With LDA on r2SCAN+rVV10 geometries, we obtain for the 180° domain wall on (010) in polar orthorhombic (Pca21) HfO2 (with the tetragonal pattern reversed and the polar layers shifted by half a cell, at -1% biaxial strain across the polar axis) (remark: not checked against measurements; the cell's two walls differ; a lower form on the path isn't counted) a domain wall energy density of 340.1 mJ/m² and a wall-migration barrier for the entire wall advancing one step, each O staying in its own cation tetrahedron of 513.3 mJ/m².
Calculations on the head-to-tail 90° domain wall on (101) in polar orthorhombic (Pca21) ZrO2 (a twin that exchanges a and c, by the operation (c,b,a)) with r2SCAN+rVV10 (remark: not checked against measurements) yield a domain wall energy density of 383.6 mJ/m², a wall-migration barrier for the entire wall advancing one step, each O staying in its own cation tetrahedron of 141.0 mJ/m², a threshold electric field for barrierless motion of the entire domain wall at 0 K (O stays in its cation tetrahedron) of 11 MV/cm, a change of P across the DW, with O remaining inside its cation tetrahedron of 74.6 μC cm⁻² and an expansion normal to the domain wall of -3 pm.
Calculations on the 180-degree domain wall lying in (100) in ferroelectric Pca21 Hf$_{0.5}$Zr$_{0.5}$O$_{2}$ (with the tetragonal pattern kept and the polar layers in register, cations ordered in planes that alternate along b) with HSE06 on r2SCAN+rVV10 geometries (remark: not checked against measurements) yield a domain wall energy density of 193.9 mJ/m² and a wall-migration barrier for the entire wall advancing one step, each O staying in its own cation tetrahedron of 98.0 mJ/m².